Computed values

Calculations on CF3C2H4SH adsorbed on bare Mo(110) slab (A = 1.12 nm² per cell) with rev-vdW-DF2//r²SCAN+rVV10 (remark: this method missed its lab check on desorption) yield a molecular adsorption energy, E(surface + molecule) − E(surface) − E(molecule) of -1.71 eV.

With HSE06 ΔSCF on r²SCAN+rVV10 geometries, we obtain for a surface N atom (bonded to 2 H and Si, and to In of the adsorbate; donating an H bond to N; level with the adsorbate-free surface's top heavy atom) beside the adsorbed product of the step N-H* + InMe3 → N-InMe2* + CH4 on (0001) surface of β-Si3N4 with NH2 and NH coverages of 6.0 and 6.0 nm⁻² (adsorbate coverage of 0.67 per nm²) (remark: its lab check passed, but had no case like this; the product may have lower forms) a N 1s core-electron binding energy (CEBE) from the adsorbate-free substrate's vacuum level on a scale anchored to one measured line of 402.54 eV and a N 1s BE shift from the substrate signal of 2.11 eV.

With ωB97X-D3(BJ), we obtain for gas-phase abstraction from SiHCl3 by OH to form SiCl3 and H2O an internuclear separation of the reacting Si–H bond in the first reactant of 1.47 angstrom, a Si–H Mayer bond order in the first reactant (reacting bond) of 0.94 and a net charge on the Si atom in reactant 1 by Hirshfeld partitioning of 0.35 e.

With ωB97X-D3(BJ), we obtain for gaseous BMe2(NCO)⁻ (doublet, anion of: (isocyanato)dimethylborane) (remark: the ion is at best metastable) a ZPVE of 2.404 eV.

With ωB97M-V without VV10//ωB97X-D3(BJ), we obtain for gaseous CoI(CO)2 (name: dicarbonyliodocobalt) a dipole moment μ of 4.48 D.

With r²SCAN+rVV10, we obtain for the removal of one surface atom as W(g) on bare W(110) following oxygen adsorption, 14.2 × 10¹⁴ cm⁻² O added (surface area of 0.85 nm² per cell) (remark: not checked against measurements; an upper bound) an energy of removal at the most favourable site found, using surface ligands where any are needed of 11.26 eV.

Calculations on Ca on Si's site in zinc-blende GeSi [F-43m] (ordered model, neutral, Ca relaxed off the site) with HSE06 (remark: rough, as its electronic state depends on the k-points; rough, as it relaxed to another structure than r2SCAN's; that move may be an artifact of one k-point; rough, as its distortion may be an artifact of one k-point) yield an on-site force constant of Ca along the softest direction of 3.2 eV/Å², a middle eigenvalue of the on-site force-constant matrix of Ca of 3.3 eV/Å² and a maximum principal value of the onsite force-constant tensor Φii of the calcium atom of 8.3 eV/Å².

Calculations on an unsupported orthorhombic TiO2(001) film (α-PbO2 type, Pbcn, 10 cation layers) (indexed with a = 4.5 Å, b = 5.5 Å, c = 4.9 Å, no adsorbates) with r²SCAN+rVV10 (remark: this method missed its lab check) yield a cation interlayer relaxation Δd_1,2 vs. bulk (counted from the surface inward, top and bottom averaged) of -3.2 %, a cation interlayer relaxation Δd_2,3 vs. bulk (counted from the surface inward, top and bottom averaged) of 2.0 %, a cation interlayer relaxation Δd_3,4 vs. bulk (counted from the surface inward, top and bottom averaged) of -0.9 %, a cation interlayer relaxation Δd_4,5 vs. bulk (counted from the surface inward, top and bottom averaged) of 0.5 % and a cation interlayer relaxation Δd_5,6 vs. bulk (counted from the surface inward, top and bottom averaged) of -0.4 %.

Calculations on the reaction CH2OH* → HCHO* + H* on Al-terminated γ-TiAl(110) with optB88-vdW//rev-vdW-DF2 (remark: the same calculation in rev-vdW-DF2 missed its lab check) yield an activation energy (Ea) relative to the adsorbed reactant state of 0.53 eV.

With PBEsol ΔSCF on r²SCAN+rVV10 geometries, we obtain for an F atom (in C4F5; bonded to C, and to Ti of the surface) of reacted hexafluorobutadiene (split into C4F5 (on Ti) and F (on Ti)) on clean (100)-oriented TiN surface (adsorbate coverage of 0.86 per nm²) (remark: its lab check passed, but had no case like this; other products may be lower) a F 1s core-level binding energy relative to EF (calibrated against one experimental peak) of 687.37 eV.

Calculations on interstitial Cu in cubic BAs [F-43m] (charge +1, no free-carrier scattering, 1e20 defects/cm³, 300 K, relaxation-time approximation) with r²SCAN + T-matrix and Boltzmann transport (remark: this method missed its lab check on dopants that give free carriers) yield a phonon frequency at 50% cumulative lattice thermal conductivity of 4.3 THz and a phonon mean-free-path threshold below which 50% of heat conduction occurs of 230 nm.

Calculations on interstitial O in a-InGaZnO4 at a reduced density of 5.53 g/cm³ (at a site where it rests at charge 0 as a peroxide ion, with O bonded to Zn at 2.00 Å, Ga at 2.05 Å, In at 2.38 Å, and O bonded to Zn at 1.97 Å, Zn at 2.11 Å) with HISS (remark: a learned potential made the glass; not checked against measurements, and a related check on crystals missed; one site in one model; includes a lasting rearrangement of the glass) yield a transition level ε(−2/0) measured down from the CBM of 1.43 eV and a transition level ε(−2/0) measured from the VBM of 2.07 eV.

Calculations on rock salt Al0.67Sc0.33N with Mg on 2.08% of the cation sites and Ti on 2.08% of the cation sites (stress-free, one quasi-random Al30Sc16TiMgN48 cell) with PBEsol (remark: not checked against measurements) yield a unit-cell dimension a of 4.220 angstrom.

Calculations on H + RhH(CO)4 → H2 + Rh(CO)4 (abstraction, gas phase) with transition-state theory with Eckart tunneling on PW6B95-D3(BJ)//ωB97X-D3(BJ) (remark: not checked against measurements) yield a log10 of the bimolecular rate constant in cm³/(molecule·s) at 100 °C (high-pressure limit) of -10.3, a log10 of the bimolecular rate constant in cm³/(molecule·s) at 200 °C (high-pressure limit) of -10.3, a log10 of the bimolecular rate constant in cm³/(molecule·s) at 300 °C (high-pressure limit) of -10.2 and a log10 of the bimolecular rate constant in cm³/(molecule·s) at 400 °C (high-pressure limit) of -10.2.

Calculations on Ag5Ba [P6/mmm] (structure optimized with r2SCAN) with HSE06 + Boltzmann transport with a constant mean free path (remark: the same calculation in r2SCAN missed its lab check; so anisotropic that a polycrystal's value can lie far from the mean) yield an apparent carrier concentration from the magnitude of the mean Hall coefficient at 295 K of 1.95 ×10²² cm⁻³ and a Hall mobility per nanometre of carrier mean free path (T = 295 K) of 2.20 cm²/Vs.

With PBE0-D3(BJ), we obtain for the gas-phase reaction ZnHI → Zn + HI (remark: not checked against measurements) a ΔH‡ (298 K), one step of 245.3 kJ/mol and an entropy of activation at 298 K and 1 bar (one step) of 19 J/(mol K).

Calculations on the gas-phase reaction Ir(hfac)(C2H4)2 → Ir(hfac)(C2H4) + C2H4 (hfac: hexafluoroacetylacetonato) with a collision-limit estimate on r²SCAN-D4//PBE0-D3(BJ) (remark: not checked against measurements) yield an upper-bound log10 k(p→∞) at 200 °C, with k in s⁻¹ of -6.9, an upper-bound log10 k(p→∞) at 300 °C, with k in s⁻¹ of -2.3 and an upper-bound log10 k(p→∞) at 400 °C, with k in s⁻¹ of 0.9.

Calculations on substitutional N at the Si site 2.6 Å below the Si-terminated (011) surface of MnP-type RhSi (off-site relaxation of N, indices for a cell with b < a < c) with r²SCAN+rVV10 on rescaled rev-vdW-DF2 geometries (remark: the same calculation in rev-vdW-DF2 missed its lab check on pure metals; a whole plane shifted sideways, so it may depend on the slab's size) yield a substitutional incorporation energy (N source: gaseous NH3 minus 3/2 H2, Si sink: crystalline Si) of 4.78 eV and an energy of the impurity at this site relative to the same kind of site 4.2 Å deep (negative means more stable here) of -0.03 eV.

Calculations on an In atom (bonded to 5 O; 3.77 Å from the defect) at interstitial H (charge -1; as H on metal; nearest metals In at 1.8 Å, Ga at 2.6 Å, Zn at 2.7 Å, Zn at 2.7 Å and In at 2.7 Å) in amorphous In-Ga-Zn oxide (In:Ga:Zn = 2:1:1) with r²SCAN (remark: such values missed their lab check, which had only other elements; a learned potential made the glass; usually not the lowest form at this charge; includes a lasting rearrangement of the glass) yield a nuclear quadrupole interaction constant C_Q(¹¹⁵In) of 275 MHz and an asymmetry parameter η of the electric field gradient tensor of 0.78.

Calculations on Te on C's site in C [Fd-3m] (charge -1, 1 unpaired electron, Te relaxed off the site, no free-carrier scattering, 1e20 defects/cm³) with r²SCAN + T-matrix and Boltzmann transport (remark: this method missed its lab check on dopants that give free carriers; leaves out scattering by the defect's spin or reorientation) yield a lattice thermal conductivity at 300 K with defect scattering from the mass difference only of 520 W m⁻¹ K⁻¹ and a phonon thermal conductivity at 300 K with defect-induced force-constant changes but no mass difference of 674 W m⁻¹ K⁻¹.

Calculations on Ge–Ge bond scission by NH2O⁻ in water for the germanium model cluster GeH2(GeH3)–GeH3 (explicit solvation by 3 extra waters, 1 molar etchant, direct channel, not via an adduct) with PBE0-D3(BJ)/SMD//B3LYP-D4 (remark: this method missed its lab check; the change with temperature is unreliable; ωB97M-V's barriers for Ge and SiGe are far above those from measured etch rates) yield a log10 of the pseudo-first-order Eyring rate constant per bond in s⁻¹ at 80 °C and 1 mol/L etchant of -6.5.

Calculations on the gas-phase DEA reaction InHI2 + e⁻ → InI2⁻ + H with r²SCAN-D4//ωB97X-D3(BJ) (remark: not checked against measurements) yield a thermochemical onset at 0 K of -0.61 eV.

Calculations on an O atom (bonded to 2 In and 1 Zn; to 2 In and 2 Zn without the defect; 2.94 Å from the defect) at interstitial H (charge -1; as H on metal; nearest metals Zn at 1.6 Å, Zn at 1.7 Å, In at 2.7 Å, In at 3.4 Å and Ga at 3.6 Å) in amorphous In-Ga-Zn-O (In:Ga:Zn = 5:1:6) with LAK on r²SCAN geometries (remark: such values missed their lab check; a learned potential made the glass; usually not the lowest form at this charge; includes a lasting rearrangement of the glass) yield a ¹⁷O quadrupole coupling constant (C_Q) of 4.19 MHz.

With HSE06, we obtain for the point defect Ag_i in quartz (SiO2) [P3_221] (total spin moment of 1 μB in the 0 charge state and 0 μB in the -1 charge state, with a metastable structure in the 0 charge state) (remark: one charge is never the lowest (negative U); such values missed their lab check) a PL band width W(0 K) for electron capture by the 0 state of 0.63 eV and an emission FWHM at 0 K for hole capture in charge state -1 of 0.60 eV.